DFT results

Hf₈C₅ (R-3m); PBEsol; lattice constant a: 6.507 Å; lattice constant c: 15.87 Å
C15 CaPd₂, hafnium substitutional on calcium, 25% Hf-doped; AM05; density of states within about 0.4 eV of the Fermi level: 0.517 states/eV per atom
ordered Sn₀.₅Si₀.₅O₂ (I-4), (100) slab, 5.3 Å thick film; HSE06; calculated band gap: 4.2 eV
Ta₃W₄ (R3), neutral tungsten-on-tantalum antisite, calculated in a cell of 35 atoms; r2SCAN; density of states within about 0.4 eV of the Fermi level: 0.544 states/eV per atom
HfZr3O8 (I-42m); GLLB-SC; calculated band gap: 7.3 eV
HfTiO4 (Pmc21), neutral Ti-on-Hf antisite, 24-atom cell; HSE06; calculated widest gap near the Fermi level: 4.080 eV; calculated gap between filled and empty levels: 4.080 eV; vs measured: HfTiO4 (orthorhombic, Pbcn): optical gap 3.42 eV (nanostructure, nanocrystalline sputtered film, allowed indirect transition, optical transmission)
TiSi2 (C2/c); PBE; density of states within about 0.4 eV of the Fermi level: 0.280 states/eV per atom
Sn₂Ge₂Te₃Se (Cm); PBEsol (remark: doubtful: the cell and its end members may not have kept one structure); energy of mixing from SnGeTe2 and SnGeSe2 in the Cm structure: 5.536 meV/atom